According to TASK, chlorine interstitial near the heterointerface of an amorphous SiO₂ film on amorphous InGaZnO₄ (site in a-InGaZnO₄ at 0.1 Å from interface no. 2, bound to 1 O in the +1 state and to 1 In plus 1 Si in the -1 state) (remark: one site in one model; a metastable level in HSE06; the glass itself may hold the carrier; the same calculation in HSE06 missed its lab check) has a (+1/0) charge transition level above the a-InGaZnO₄ VBM of 0.91 eV. According to TASK, C_O + H near the interface of amorphous HfO₂ on amorphous InGaZnO₄ (depth in a-InGaZnO₄ = 3.7 Å, relative to interface 2) (remark: one site in one model; a metastable level in HSE06; the glass itself may hold the carrier; includes a wider rearrangement of the stack; the same calculation in HSE06 missed its lab check) has a (+4/+3) charge transition level above the a-InGaZnO₄ VBM of 0.87 eV.